Computed values

transition-state theory on optB88-vdW//r2SCAN+rVV10 (no better than guessing on published processes) run on clean Ru(0001) compared with amorphous SiO2 with an OH density of 4.1 nm⁻², initial uptake of bis(acetylacetonato)dicarbonylruthenium after the inhibitor (dimethylamino)trimethylsilane (100 Pa; a full layer wherever it stays), precursor pressure at the surface 10 Pa (remark: r2SCAN+rVV10 missed its lab check on sticking probabilities; first steps on ideal surfaces, not a film's selectivity; one patch of a glass that a learned potential made; the limits are for a further step that takes 1 s or no time; the slab has a lower form; this approach missed its lab check on selectivity; uptake on Ru(0001) is rough; uptake on SiO2 is rough) finished: lower limit of log10 of the uptake rate on Ru(0001) over that on SiO2 (250 °C) = 21.9, upper limit of log10 of the uptake rate on Ru(0001) over that on SiO2 (250 °C) = 23.6
HSE run on H_i in a-Ga-Zn-O (Ga:Zn = 1:2), realization no. 3 of the 156-atom cell (remark: a learned potential made the glass; the activation energy is too high, to judge by measurements) finished: long-range migration barrier from the deepest site (charge +1) = 1.56 eV
RPBE//rev-vdW-DF2 run on hafnium monosilicide (HfSi) (space group Pnma, orthorhombic), (101) surface plane, outer planes as cut: Si/Si/HfSi/Hf at depths of 0.0/0.8/1.2/2.3 Å, axes: 6.9 × 3.8 × 5.2 Å (remark: not checked against measurements) finished: surface energy (at mid-range chemical potentials) = 1.8 J/m²
r2SCAN+rVV10 run on pristine Mo(110), reaction MoO2Br2 → MoOBr2* + O* at a full inhibitor layer of acetylacetone (enol) (bound by Hacac → C5H7O2* + ½ H2; 3.3 per nm²), cell footprint 1.54 nm² finished: reacting Mo-O distance at the transition state (shorter of two) = 1.94 Å, reacting Mo-O distance at the transition state (longer of two) = 2.83 Å, reacting Mo-Mo distance at the transition state = 3.18 Å
r2SCAN+rVV10 run on unsupported 5-cation-layer slab model of the (0001) surface of α-Ga2O3 (corundum, R-3c), indices in the a, b, c = 5.0, 5.0, 13.4 Å setting, adsorbate-free (remark: not checked against measurements) finished: mean cation Bader charge in cation layer 1 (counted from the surface, mean of both faces) = 1.91 e, mean cation Bader charge in cation layer 2 (counted from the surface, mean of both faces) = 1.98 e, mean cation Bader charge in cation layer 3 (counted from the surface, mean of both faces) = 1.97 e
PBEsol ΔSCF on r2SCAN+rVV10 geometries run on dried amorphous SiO2, with strained, exposed Si and 1.4 free OH per nm², surface O atom (bonded to Si, and to Si of the adsorbate; 0.4 Å below the adsorbate-free surface's top heavy atom) beside reacted SiH4 (split into SiH3 (on O) and H (on Si)), coverage 0.69 per nm² (remark: its lab check passed, but had no case like this; one small patch, and a learned potential made the glass; the surface is metastable, as it has a lower form; other products may be lower) finished: core-level O 1s binding energy (from the vacuum level of the adsorbate-free surface, calibrated to one measured line) = 538.27 eV, core-level O 1s binding-energy shift (relative to the substrate's own line) = 0.10 eV
PBE0-D3(BJ)//ωB97X-D3(BJ) run on gaseous pyrazine finished: vertical ionization energy = 9.50 eV, adiabatic ionization energy = 9.06 eV
LDA run on polar orthorhombic (Pca21) HfO2 with Al on 12.5% of the cation sites and compensating vacancies on 3.12% of the O sites, (111) film at 0% biaxial strain, one quasi-random Hf28Al4O62 cell, single domain, axis 1 the long one and 3 along the polarization as counted from fluorite (remark: not checked against measurements; a more distorted form of the stress-free polar phase is lower) finished: elastic constant C11 = 312 GPa, elastic constant C22 = 375 GPa, elastic constant C33 = 363 GPa, elastic constant C23 = 127 GPa, elastic constant C13 = 95 GPa, elastic constant C12 = 127 GPa
ωB97M-V/SMD//B3LYP-D4 with 12 explicit outer waters run on [ZrF(OH)3(H2O)2](aq) + HF(aq) = [ZrF2(OH)2(H2O)2](aq) + H2O (remark: not checked against measurements, and ωB97M-V/SMD's mean absolute error on binding constants is 1.8 log units) finished: log10 of the equilibrium constant at 25 °C = 9.2, standard Gibbs energy of reaction at 25 °C = -52.4 kJ/mol
r2SCAN-D4//ωB97X-D3(BJ) run on the gas-phase dissociative ionization e⁻ + Sn(iPr) → Sn⁺ + iPr + 2 e⁻ (remark: not checked against measurements) finished: thermochemical threshold energy at 0 K = 8.93 eV
HSE06-D3(BJ)//r2SCAN+rVV10 run on GaN(10-10) with full NH2 coverage of the surface Ga sites and full H coverage of the surface N sites (one per site), reaction N-GaMe2* + H → N-GaMe* + CH4 (ligand's removal by a hydrogen atom; following N-H* + GaMe3 → N-GaMe2* + CH4; the grafted Ga is bonded to one N and one NH2 of the surface), cell cross-section 0.99 nm² parallel to the surface (remark: not checked against measurements; a higher saddle may lie on the way; a lower path may exist; its electronic state is in doubt; the saddle covers only part of the step; the saddle may be that of another motion) finished: reverse barrier (from the adsorbed products) = 2.40 eV
RPBE//rev-vdW-DF2 run on Ru(Me-amd)2(CO) adsorbed on Ru(10-15), Me-amd: N,N'-dimethylacetamidinate (remark: the same calculation in rev-vdW-DF2 missed its lab check; some starts fell apart, so it may be short-lived) finished: formation energy (against Ru(s), CH4(g), NH3(g), H2O(g) and H2(g)) = 10.89 eV
vdW-DF2 run on Hf(NEt2)4 adsorbed on TiN(111), with a full layer of O in the places of the next N, and H on one O in three, coverage 0.62 per nm², reacted: HfC16H42N4 (with H2 from the surface, on O) (remark: not checked against measurements; an idealized termination; other products may be lower) finished: reactive adsorption energy from the gas (negative if exothermic) = -2.15 eV
RPBE at r2SCAN's lattice run on bixbyite indium(III) oxide (space group Ia-3, cubic), nitrogen-on-oxygen substitution (N_O), charge -1, C1 symmetry, local vibrational mode: the only one, mainly a stretch of In-N (remark: its lab check passed, but had no case like this) finished: harmonic wavenumber = 699 cm-1
HSE06 on r2SCAN geometries run on amorphous In-Ga-O with In:Ga = 1:1, O atom (bonded to 1 In and 2 Ga at 1.85 to 2.11 Å), quenched sample no. 4, free of defects (remark: such values missed their lab check; a learned potential made the glass) finished: quadrupole coupling C_Q of ¹⁷O = 5.87 MHz
CCSD(T)//ωB97X-D3(BJ) run on gas-phase ion-pair formation e⁻ + B(allyl)Cl2 → B(allyl)Cl⁺ + Cl⁻ + e⁻ (remark: not checked against measurements) finished: thermochemical threshold energy at 0 K = 8.30 eV